Compound & Space group & Method & Density ρ [g cm⁻³] & Cohesive energy [eV atom⁻¹] & DOS(EF) [per eV per atom] \\
\hline
LiSrPb & No. 187 & r²SCAN & 5.67 & 2.65 & 0.238 \\